Crystal & Space group & Method & Remark & Result \\
\hline
K4Na2BiP & P-6m2 & r2SCAN+rVV10 & - & 3p orbital population per P atom (occupied states) 4.7; P 3p-band center vs. VBM (occupied states) -0.70 eV \\
Pd$_4$CuSb$_2$ (palladium copper antimonide) & P4/mmm & r2SCAN meta-GGA & - & palladium 4d density of states at the Fermi energy per eV per palladium atom 0.33; copper 3d density of states at the Fermi energy per eV per copper atom 0.13; antimony 5s density of states at the Fermi energy per eV per antimony atom 0.088; antimony 5p density of states at the Fermi energy per eV per antimony atom 0.57 \\
C$_{32}$H$_{16}$Cl$_2$GeN$_8$ & P-1 & r2SCAN+rVV10 & - & effective mass of holes at 18° to the b-axis 1.1 m_0; hole effective mass at 10° from [10−1] 3.1 m_0; hole effective mass at 20° from [1−11] 6.0 m_0 \\
KGd(CO$_3$)$_2$ & C2/c & r2SCAN meta-GGA & - & 2p orbital population per C atom (occupied states) 1.4; C 2p-band center vs. VBM (occupied states) -5.91 eV; 2p orbital population per O atom (occupied states) 4.7; O 2p-band center vs. VBM (occupied states) -3.07 eV \\
Ba-Ca-Ni compound BaCa$_3$Ni & Pm-3m & r2SCAN meta-GGA & - & average volume of barium atoms by Bader partitioning 44.4 Å3; average volume of calcium atoms by Bader partitioning 23.1 Å3; average volume of nickel atoms by Bader partitioning 73.5 Å3 \\
YPdSi$_2$ (yttrium palladium silicide) & Pnma & r2SCAN meta-GGA & metallic, and in good metals electrons carry most of the heat & B/G ratio 1.79; speed of sound (longitudinal) 6.01 km s⁻¹; transverse speed of sound 3.40 km s⁻¹; mean acoustic wave velocity 3.78 km s⁻¹; characteristic Debye temperature Θ 432 K; minimum lattice thermal conductivity 1.1 W/m·K \\
Mg$_2$NiF$_6$ (magnesium nickel fluoride) & P4$_2$/mnm & r2SCAN+U & - & magnetization M 0.00 μ_B/atom \\
TiMnFeSi (titanium manganese iron silicide) & F-43m & r2SCAN meta-GGA & - & average volume of titanium atoms by Bader partitioning 8.7 Å3; average volume of manganese atoms by Bader partitioning 11.7 Å3; average volume of iron atoms by Bader partitioning 12.4 Å3; average volume of silicon atoms by Bader partitioning 13.4 Å3 \\
Cs$_2$CaIBr$_3$ & Immm & r2SCAN+rVV10 & - & ⟨q$_{Bader}$⟩(Cs) 0.86 e; ⟨q$_{Bader}$⟩(Ca) 1.53 e; ⟨q$_{Bader}$⟩(I) -0.77 e; ⟨q$_{Bader}$⟩(Br) -0.83 e \\
Sc3Ag2Ga3 & Cmcm & r2SCAN meta-GGA & - & E$_f$ -0.49 eV atom⁻¹ \\
Cr$_5$As$_4$ (chromium arsenide) & I4/m & r2SCAN meta-GGA & - & E$_f$ -0.27 eV atom⁻¹ \\
CaAsO$_2$Br & P2$_1$/m & HSE06 hybrid DFT & - & calculated band-gap energy 4.54 eV \\
Hf-Sn compound Hf$_3$Sn & P6$_3$/mmc & r2SCAN meta-GGA & - & absorption cross section per unit volume of a small sphere in water from 400 to 700 nm 15 μm²/μm³; absorption cross section per unit volume of a small sphere in water from 700 to 1350 nm 4.6 μm²/μm³ \\
C$_{11}$H$_9$ClN$_2$O$_4$ & P-1 & r2SCAN+rVV10 & - & zz component of the Cl electric-field-gradient tensor in its principal axis system 34.9 ×10²¹ V/m²; η$_Q$(Cl) 0.15; absolute value of the nuclear quadrupole coupling constant of chlorine 69.0 MHz; highest zero-field quadrupole resonance frequency of the Cl nuclei 34.6 MHz \\
Th-Co-Ga compound ThCoGa$_4$ & Cmcm & r2SCAN meta-GGA & - & imaginary part of the interband dielectric function at 3 eV 18; imaginary part of the interband dielectric function at 5 eV 9.2 \\
TlZnGaBr$_4$ (thallium zinc gallium bromide) & P2$_1$/m & r2SCAN+rVV10 & - & hull distance 62 meV/atom; cohesive energy of the solid 2.70 eV atom⁻¹; density 5.10 g/cm³; DFT+SOC formation energy -0.819 eV atom⁻¹ \\